First-principles data

| Formula | System | Functional | Remark | Result |
|---|---|---|---|---|
| 4H-SiC | F–Mg complex (FC–MgSi), 4H host, defect with charge -1 and Cs point-group symmetry | RPBE at r2SCAN's lattice | - | length of the defect's F-Si bond 1.663 angstrom |
| adsorbate-free Cu(111) | F atom (bonded to Si; one of 3 alike) of intact adsorbed SiF3, at a coverage of 1.14/nm² | r2SCAN+rVV10 | - | bond distance R(F–Si) 1.60 angstrom; height relative to the topmost heavy atom of the surface before adsorption 2.8 angstrom |
| (2×1)-reconstructed Si0.5Ge0.5(100) with each dimer atom capped by a single Cl | F atom (bonded to Si of the surface) of reacted XeF2 (split into Xe (with no bond to the surface), F (on Ge and Si) and F (on Si)), at a coverage of 0.82/nm² | r2SCAN+rVV10 | one random arrangement of the alloy; other products may be lower | adsorbate–substrate bond distance d(F–Si) 1.65 angstrom; height relative to the topmost heavy atom of the surface before adsorption -0.8 angstrom |
| β-Si3N4(0001) surface with 6.0 F and 6.0 NH per nm² | surface F atom (bonded to Si, and to Hf of the adsorbate; level with the adsorbate-free surface's top heavy atom) beside intact adsorbed HfCl4, at a coverage of 0.67/nm² | r2SCAN+rVV10 | - | bond distance R(F–Si) 1.63 angstrom; bond length between surface F and adsorbate Hf 2.39 angstrom |